Compound & Space group & System & Functional & Result \\
\hline
Fe$_{2}$Si(11-20) & P-3m1 & 3.9 Å film & SOGGA & DOS near E$_{F}$ (about ±0.2 eV) 0.889 states/eV per atom; spin polarisation near the Fermi level -15.35 %; maximum spin magnetic moment on a single atom 2.046 μ_B \\
ordered Mg$_{1.5}$Zn$_{1.5}$La(11-20) & R3m & 12.5 Å film & DFT-HSE06 & DOS near E$_{F}$ (about ±0.2 eV) 0.479 states/eV per atom \\